First-principles data

CaMoO6SrV (No. 15) was studied in r2SCAN, where its maximum magnetic moment on an individual atom equals 1.22 μB, its saturation magnetization equals 0.00 T and its energy by which FM order is favored over the best competing order equals -151 meV per magnetic atom.